DFT results

With HISS, we obtain for C_O near the a-SiO2/a-InGaZnO4 interface (1.7 Å into the amorphous InGaZnO4 from interface 1) (remark: one site in one model; a metastable level in HSE06; includes a wider rearrangement of the stack; an unsure charge correction; the same calculation in HSE06 missed its lab check) an E(+5/+4) − EV, with EV of amorphous InGaZnO4 of 1.59 eV.
Calculations on near-interfacial V_O defect with one Se atom added, a-Al2O3 on a-InGaZnO4 (0.2 Å into the amorphous InGaZnO4 from interface 1) with HSE06 (remark: one site in one model; a metastable level; the glass itself may hold the carrier; the passivant doesn't stay bonded at the defect; includes a wider rearrangement of the stack; an unsure charge correction; its depth differs with its charge; this method missed its lab check) yield an E(+4/+3) − EV, with EV of amorphous InGaZnO4 of 2.43 eV and an E(+3/+2) − EV, with EV of amorphous InGaZnO4 of 2.13 eV.